Formula	Symmetry	Case	Method	Ionization energy [eV]
ScAlN2	Cm	(010) surface, 10.1 Å film	PBE	4.5